MACE-MPA-0 (machine-learned potential) gives In2SiGeO6 (P31m) a Hill-averaged shear modulus GH of 46.48 GPa, a Hill Young's modulus EH of 119.9 GPa, a maximum phonon frequency at Γ (simulation cell) of 810.9 cm^-1, a formation energy referenced to the P-31m phases of InGeO3 and InSiO3 of -12.20 meV atom⁻¹, a polycrystalline Poisson's ratio ν (Hill average) of 0.290 and a speed of sound (longitudinal, polycrystalline) of 5.713 km/s. PET-OMat-S (machine-learned potential) predicts that LaAu4Sn (P6/mmm) has a Hill-averaged shear modulus GH of 12.97 GPa, a Hill Young's modulus EH of 36.97 GPa, an elastic constant C11 of 124.6 GPa, an elastic constant C12 of 105.7 GPa, an elastic constant C13 of 54.69 GPa and an elastic constant C33 of 95.34 GPa. MACE-MPA-0 (machine-learned potential) gives Mg5CdS2Se4 (P1) a Hill-averaged shear modulus GH of 17.23 GPa, a Hill Young's modulus EH of 46.26 GPa, a polycrystalline Poisson's ratio ν (Hill average) of 0.342, a speed of sound (longitudinal, polycrystalline) of 4.718 km/s, a transverse sound velocity vt of the polycrystalline aggregate of 2.310 km/s and an elastic Debye temperature θD of 259.7 K. PBEsol gives Al2InBNP3 (Cm) a Hill-averaged shear modulus GH of 54.69 GPa, a Hill Young's modulus EH of 139.0 GPa, a maximum phonon frequency at Γ (simulation cell) of 854.3 cm^-1, a formation energy referenced to the Cm phases of Al3BNP3 and In3BNP3 of -58.79 meV atom⁻¹, a polycrystalline Poisson's ratio ν (Hill average) of 0.271 and a speed of sound (longitudinal, polycrystalline) of 6.968 km/s. PBEsol gives Pb6S2TeSe3 (Cm) a Hill-averaged shear modulus GH of 29.75 GPa, a Hill Young's modulus EH of 75.34 GPa, a maximum phonon frequency at Γ (simulation cell) of 194.3 cm^-1, a formation energy referenced to the P-3m1 phases of Pb3STe2 and Pb3SSe2 of 5.829 meV atom⁻¹, a polycrystalline Poisson's ratio ν (Hill average) of 0.266 and a speed of sound (longitudinal, polycrystalline) of 3.375 km/s. MACE-MPA-0+D3(BJ) (machine-learned potential) predicts that Y2ScInN4 (Pmm2) has a Hill-averaged shear modulus GH of 121.0 GPa, a Hill Young's modulus EH of 296.0 GPa, a polycrystalline Poisson's ratio ν (Hill average) of 0.223, a speed of sound (longitudinal, polycrystalline) of 7.401 km/s, a transverse sound velocity vt of the polycrystalline aggregate of 4.417 km/s and an elastic Debye temperature θD of 616.2 K. LDA predicts that ordered PbS0.75Se0.25 (Pmmm) has a Hill-averaged shear modulus GH of 33.78 GPa, a Hill Young's modulus EH of 86.47 GPa, a polycrystalline Poisson's ratio ν (Hill average) of 0.280, a speed of sound (longitudinal, polycrystalline) of 3.692 km/s, a transverse sound velocity vt of the polycrystalline aggregate of 2.041 km/s and an elastic Debye temperature θD of 229.4 K. MACE-MPA-0 (machine-learned potential) predicts that KNa2H3 (Immm) has a Hill-averaged shear modulus GH of 10.67 GPa, a Hill Young's modulus EH of 26.92 GPa, a polycrystalline Poisson's ratio ν (Hill average) of 0.262, a speed of sound (longitudinal, polycrystalline) of 4.807 km/s, a transverse sound velocity vt of the polycrystalline aggregate of 2.730 km/s and an elastic Debye temperature θD of 351.2 K. r2SCAN gives MgCdS2 (I-42d) a Hill-averaged shear modulus GH of 19.21 GPa, a Hill Young's modulus EH of 52.11 GPa, an elastic constant C11 of 74.27 GPa, an elastic constant C12 of 53.58 GPa and an elastic constant C13 of 53.57 GPa. PET-OMat-S (machine-learned potential) gives TiCrRu6 (P4/mmm) a Hill-averaged shear modulus GH of 110.3 GPa, a Hill Young's modulus EH of 286.7 GPa, an elastic constant C11 of 400.1 GPa, an elastic constant C12 of 116.3 GPa, an elastic constant C13 of 196.7 GPa and an elastic constant C33 of 331.7 GPa. MACE-MPA-0 (machine-learned potential) gives Sr2AgAl (Amm2) a Hill-averaged shear modulus GH of 12.24 GPa, a Hill Young's modulus EH of 31.52 GPa, a polycrystalline Poisson's ratio ν (Hill average) of 0.287, a speed of sound (longitudinal, polycrystalline) of 3.241 km/s, a transverse sound velocity vt of the polycrystalline aggregate of 1.771 km/s and an elastic Debye temperature θD of 183.3 K. PET-OMAD-S (machine-learned potential) gives BaO (P63/mmc) (initial structure: wurtzite) a Hill-averaged shear modulus GH of 16.07 GPa, a Hill Young's modulus EH of 44.21 GPa, a total energy with respect to the NaCl-type structure of 25.25 meV atom⁻¹ and a polycrystalline Poisson's ratio ν (Hill average) of 0.376. Measurements on BaO (Fm-3m) find a shear modulus of 36.7 GPa. Measurements on BaO (rock salt, Fm-3m) find a Poisson's ratio of 0.297 (298 K, adiabatic, Hill average of single-crystal constants, ultrasonic pulse). MACE-MPA-0 (machine-learned potential) predicts that Li2GaVO4 (I-4) has a Hill-averaged shear modulus GH of 35.70 GPa, a Hill Young's modulus EH of 93.14 GPa, an elastic constant C11 of 100.2 GPa, an elastic constant C12 of 60.98 GPa, an elastic constant C13 of 70.68 GPa and an elastic constant C33 of 114.4 GPa. SOGGA11 gives Rb2NaAuO (P4/mmm) a Hill-averaged shear modulus GH of 6.63 GPa, a Hill Young's modulus EH of 16.09 GPa, an elastic constant C11 of 12.93 GPa, an elastic constant C12 of 5.35 GPa and an elastic constant C13 of 5.66 GPa. PET-OMat-S (machine-learned potential) predicts that CaZrPt2Sn (I-4m2) has a Hill-averaged shear modulus GH of 22.09 GPa, a Hill Young's modulus EH of 61.77 GPa, an elastic constant C11 of 112.8 GPa, an elastic constant C12 of 88.35 GPa, an elastic constant C13 of 89.67 GPa and an elastic constant C33 of 167.4 GPa. Stillinger-Weber (force field) predicts that CdHg2SeTe2 (I-4m2) has a Hill-averaged shear modulus GH of 17.40 GPa, a Hill Young's modulus EH of 46.27 GPa, an elastic constant C11 of 70.72 GPa, an elastic constant C12 of 28.74 GPa, an elastic constant C13 of 36.39 GPa and an elastic constant C33 of 62.18 GPa.